First-principles data

We ran DFT (r2SCAN) on Fe3C-type Pt3Si and found that its shear modulus is 49 GPa and its Young's modulus of elasticity is 136 GPa.

When InSbSe3 (α, orthorhombic) is measured, the density is 6.11 g/cm³ (calculated from lattice parameters). We ran r²SCAN+rVV10 on InSbSe3 (C2/m) and found that its mass density is 5.86 g/cc and its cohesive energy (E_coh) is 3.20 eV atom⁻¹.